DFT results

Calculations on tetragonal SnRbCsI4Br2 in I-4m2, no. 119 with HSE06 hybrid DFT (remark: doubtful: it includes the strain energy of another functional's geometry) yield a ΔE_mix vs. F-43m CsRbSnI6 and F-43m CsRbSnBr6 of 3.774 meV/atom.